Computed values

* ScTe (space group P63/mmc), Zr substituting for Sc, 6.25% Zr: r2SCAN density of electronic states g(E) within roughly 0.4 eV on either side of the Fermi level 0.664 states/eV per atom
* monoclinic SiGe (space group No. 15), neutral antisite germanium on the silicon sublattice, 32-site supercell: GFN1-xTB (tight binding) density of electronic states g(E) within roughly 0.4 eV on either side of the Fermi level 0.216 states/eV per atom
* orthorhombic Ti2NbVN4 (space group No. 47): PBEsol density of electronic states g(E) within roughly 0.4 eV on either side of the Fermi level 0.550 states/eV per atom
* tetragonal Ti4Nb3Al9 (space group No. 123): WC density of electronic states g(E) within roughly 0.4 eV on either side of the Fermi level 0.647 states/eV per atom
* trigonal Ag5Pb2O6 (space group No. 162), nitrogen atom occupying an oxygen lattice site, with 16.7% nitrogen: PBE (remark: doubtful) density of electronic states g(E) within roughly 0.4 eV on either side of the Fermi level 0.131 states/eV per atom
* AlB2-type YB2 (space group P6/mmm), C substituting for B, 25% C: PBE density of electronic states g(E) within roughly 0.4 eV on either side of the Fermi level 0.251 states/eV per atom
* monoclinic Ge5Si2C5 (space group No. 6), neutral carbon vacancy (site 5 of 5), 24-site supercell: SCAN density of electronic states g(E) within roughly 0.4 eV on either side of the Fermi level 0.141 states/eV per atom
* orthorhombic SRO (SrRuO3) (space group No. 63), neutral ruthenium vacancy, 30-site supercell: LDA density of electronic states g(E) within roughly 0.4 eV on either side of the Fermi level 0.679 states/eV per atom
* tetragonal NaLiGaH2 (space group No. 107), zinc atom occupying a gallium lattice site, 1 in every 5 substituted: PBE density of electronic states g(E) within roughly 0.4 eV on either side of the Fermi level 0.114 states/eV per atom
* tetragonal ZrGa3 (space group No. 139), tantalum atom occupying a zirconium lattice site, 1 in every 9 substituted: PBEsol density of electronic states g(E) within roughly 0.4 eV on either side of the Fermi level 0.277 states/eV per atom
* orthorhombic AgTaS3 (space group No. 63): PBE density of electronic states g(E) within roughly 0.4 eV on either side of the Fermi level 0.058 states/eV per atom
* bct Sn (space group I4/mmm), Pb substituting for Sn, 12.5% Pb: r2SCAN+rVV10 density of electronic states g(E) within roughly 0.4 eV on either side of the Fermi level 0.520 states/eV per atom
* monoclinic TiPt3SSe7 (space group No. 6): LDA density of electronic states g(E) within roughly 0.4 eV on either side of the Fermi level 0.226 states/eV per atom
* tetragonal Ni4AgCuSb2 (space group No. 123): PBEsol density of electronic states g(E) within roughly 0.4 eV on either side of the Fermi level 0.546 states/eV per atom
* orthorhombic Ag2Ta2S3Te3 (space group No. 38), zinc atom occupying a silver lattice site, 1 in every 6 substituted: PBE density of electronic states g(E) within roughly 0.4 eV on either side of the Fermi level 0.218 states/eV per atom
* orthorhombic TiNbGe4 (space group No. 22), tantalum atom occupying a niobium lattice site, with 16.7% tantalum: r2SCAN density of electronic states g(E) within roughly 0.4 eV on either side of the Fermi level 0.330 states/eV per atom
* ZrScHg6 (space group P-6m2), neutral Zr-on-Hg antisite (site 1 of 2), 24-atom cell: r2SCAN density of electronic states g(E) within roughly 0.4 eV on either side of the Fermi level 0.600 states/eV per atom
* cubic elpasolite Rb2KVF6, oxygen atom occupying a fluorine lattice site, with 8.33% oxygen: RPBE (remark: doubtful) density of electronic states g(E) within roughly 0.4 eV on either side of the Fermi level 0.235 states/eV per atom, spin polarisation near the Fermi level 99.82 %
* SnSi3 (space group P21/m), Ga substituting for Sn, 1 in 8: AM05 density of electronic states g(E) within roughly 0.4 eV on either side of the Fermi level 0.141 states/eV per atom
* InLiO (space group P4/mmm), Mg substituting for Li, under -1.5% of biaxial strain in the (001) plane (on the ordered crystal's own axes), 25% Mg: WC density of electronic states g(E) within roughly 0.4 eV on either side of the Fermi level 0.147 states/eV per atom
* Ti2InN MAX phase: WC density of electronic states g(E) within roughly 0.4 eV on either side of the Fermi level 0.521 states/eV per atom
* high-pressure cubic palladium(II) fluoride: PBE (remark: doubtful: a missing or small moment may come from starting with too little spin, or none) density of electronic states g(E) within roughly 0.4 eV on either side of the Fermi level 0.687 states/eV per atom
* tetragonal HfNi2Si2 (space group No. 139): LDA density of electronic states g(E) within roughly 0.4 eV on either side of the Fermi level 0.540 states/eV per atom
* cubic cobalt aluminide (CoAl) (space group No. 198), neutral antisite aluminum on the cobalt sublattice, 32-site supercell: PBE density of electronic states g(E) within roughly 0.4 eV on either side of the Fermi level 0.808 states/eV per atom, spin polarisation near the Fermi level -7.60 %, maximum spin magnetic moment on a single atom 0.363 μB